Simulation summary

trigonal ordered Ga0.5Al0.5P0.5As0.5 in #156, +1% biaxial strain in the (0001) plane, other dimensions held by HSE06@PBE -> calculated E_g (direct) 1.831 eV
monoclinic NiPdPt2Si4 in #6, at 20 GPa by PBE -> maximum distance from Pt to its first-shell neighbors 2.788 Å, ΔV/V_0 -9.048 %